First-principles data

| compound | symmetry | case | method | result |
|---|---|---|---|---|
| K3CrO8 | No. 121 | Ba incorporated on the K sublattice (BaK) (12-fold site), 1 of 6 replaced | hybrid DFT (HSE06) | substitution energy -1.59 eV |
| ScSCl | No. 59 | 2D sheet, 3L | rev-vdW-DF2 | cleavage energy Ecl 0.24 J/m2 |
| Sr2MnGe2O7 | No. 113 | neutral Ge on the Sr site (GeSr), 48 atoms/cell | PBEsol+DMFT | largest local d moment surviving at long times in the paramagnet 4.833 Bohr magnetons; largest equal-time local magnetic moment of any d shell 4.850 Bohr magnetons |
| hafnium(IV) silicate | No. 141 | vanadium incorporated on the Si sublattice, 1 of 8 replaced | hybrid DFT (HSE06) | calculated HOMO-LUMO gap 2.705 eV; total spin moment ms of the cell 1 Bohr magnetons; highest spin magnetic moment among all atomic sites 0.764 Bohr magnetons |